First-principles data

r2SCAN gives AlGaZnGeN4 in I-4 a magnetization M of 0.0 μB per atom.

HSE06 gives PbSe3 in P-421m a HSE06 Fermi surface complexity factor for electrons of 1.1, a m_e* (HSE06, lightest direction) of 0.12 m₀, a m_e* (HSE06, heaviest direction) of 0.18 m₀, a min[E_CB2(k) − E_CB1(k)] for k near the CBM (HSE06) of 1.63 eV, an assured electron complexity factor (HSE06) of 1.1 and an assured m*_DOS,e (HSE06) of 0.17 m₀.